Calculated properties

- In2Ga6N7As in P3m1, trigonal, neutral V_{N} defect (site 4 of 7), relative to the pure elements, supercell of 48 atoms: DFT (r2SCAN) formation energy 3.20 eV
- TaMo2ReSe8 in Pmm2, orthorhombic, neutral V_{Mo} defect (site 1 of 2), relative to the pure elements, supercell of 24 atoms: hybrid DFT (HSE06) (remark: doubtful: it includes the strain energy of another functional's geometry) formation energy 4.40 eV
- ordered YSc0.5Ga0.5N2 in C2/m, monoclinic, neutral H_{i} defect, relative to the pure elements, supercell of 32 atoms: hybrid DFT (HSE06) (remark: doubtful: it includes the strain energy of another functional's geometry) formation energy 0.52 eV
- V2MnBr6 in C2/m, monoclinic, neutral v_{Br} defect (next to 1 Mn and 2 V), relative to the pure elements, supercell of 27 atoms: r²SCAN+rVV10 (remark: not the ground state) formation energy 4.24 eV
- Ga7P6As in R3, rhombohedral, neutral V_{Ga} defect (site 1 of 3), relative to the pure elements, supercell of 28 atoms: PET-OMat-S (machine-learned potential) formation energy 4.22 eV
- RhPtNi2Ge2 in P4mm, tetragonal, neutral Rh_{Ni} defect, relative to the pure elements, supercell of 24 atoms: SCAN+rVV10 (remark: doubtful: it includes the strain energy of another functional's geometry) formation energy 0.17 eV
- Ga6AlSn in P4/mmm, tetragonal, neutral Ga_{Sn} defect, relative to the pure elements, supercell of 32 atoms: SCAN+rVV10 (remark: doubtful: it includes the strain energy of another functional's geometry) formation energy -0.12 eV
- YZnRhGe2 in I-4m2, neutral Zn vacancy, 25-atom cell, from the pure elements: MACE-MPA-0 (machine-learned potential) formation energy 0.08 eV
- ZrNb2N3 in R32, neutral Nb-on-Zr antisite, 48-atom cell, from the pure elements: hybrid DFT (HSE06) (remark: doubtful: it includes the strain energy of another functional's geometry) formation energy 1.04 eV
- Hf3Zr3PdSb2 in P31m, trigonal, neutral V_{Zr} defect, relative to the pure elements, supercell of 27 atoms: r²SCAN+SOC (remark: doubtful: it includes the strain energy of another functional's geometry) formation energy 3.09 eV
- Fe3Co2Pt2Ni5 in Pmm2, orthorhombic, neutral V_{Ni} defect (site 2 of 5), relative to the pure elements, supercell of 48 atoms: DFT (r2SCAN) formation energy 1.97 eV
- Zr3PdNiCuAl3 in P-6, neutral Zr vacancy, 27-atom cell, from the pure elements: PET-OMat-S (machine-learned potential) formation energy 2.86 eV
- TiRuIrSn in I-4m2, tetragonal, neutral Ir_{Ru} defect, relative to the pure elements, supercell of 32 atoms: DFT (PBEsol) formation energy -0.15 eV
- TaSiC2 in P-4m2, tetragonal, neutral C_{Si} defect, relative to the pure elements, supercell of 32 atoms: hybrid DFT (HSE06) (remark: doubtful: it includes the strain energy of another functional's geometry) formation energy 4.90 eV
- ordered In0.375Ga0.25Al0.375P in Pm, monoclinic, neutral P_{Ga} defect (site 1 of 2), relative to the pure elements, supercell of 32 atoms: PET-OMat-S+D3(BJ) (machine-learned potential) formation energy 2.31 eV
- WMoSn in I4/mmm, tetragonal, neutral V_{Sn} defect, relative to the pure elements, supercell of 30 atoms: hybrid DFT (HSE06) (remark: doubtful: it includes the strain energy of another functional's geometry) formation energy 2.66 eV
- Ta2Nb3C2N3 in P3m1, trigonal, neutral C_{i} defect, relative to the pure elements, supercell of 40 atoms: DFT-LDA (remark: doubtful: it includes the strain energy of another functional's geometry) formation energy 0.66 eV
- ordered Cd0.5Hg0.5Se0.5Te0.5 in P3m1, trigonal, neutral Hg_{Te} defect (next to 3 Cd and 1 Hg), relative to the pure elements, supercell of 32 atoms: DFT (PBEsol) formation energy 1.99 eV
- MoAs2 in Cmc2_1, orthorhombic, neutral V_{As} defect (4-fold site), supercell of 36 atoms, under arsenic-rich conditions: DFT (PBEsol) formation energy 2.93 eV
- Nb2Pt9Al in P4/mmm, tetragonal, neutral V_{Pt} defect (site 3 of 4), relative to the pure elements, supercell of 24 atoms: DFT (r2SCAN) formation energy 1.93 eV
- Cu4SnSb in F-43m, cubic, neutral Sn_{Sb} defect, relative to the pure elements, supercell of 24 atoms: DFT (PBEsol) formation energy -0.33 eV
- Ti2Ir6B in P4/mmm, tetragonal, neutral Ir_{Ti} defect, relative to the pure elements, supercell of 36 atoms: DFT (r2SCAN) formation energy 5.05 eV
- PdAg2GaF6 in P-1, triclinic, neutral Pd_{Ag} defect, relative to the pure elements, supercell of 30 atoms: DFT (r2SCAN) formation energy 1.21 eV
- PtAg5 in P4/mmm, tetragonal, neutral V_{Pt} defect, supercell of 24 atoms, under platinum-rich conditions: DFT-LDA (remark: doubtful: it includes the strain energy of another functional's geometry) formation energy 1.39 eV